Formula	Symmetry	Method	Result
monoclinic SiGe₃C₄	Pm, #6	r2SCAN	density of states within about 0.4 eV of the Fermi level 0.246 states/eV per atom; highest zone-centre vibration of the computed cell 1331 cm⁻¹
monoclinic NiCoRh₈	P2/m, #10	HSE06	density of states within about 0.4 eV of the Fermi level 0.751 states/eV per atom; spin polarisation near the Fermi level -2.14 %; largest spin moment on one atom 2.467 μB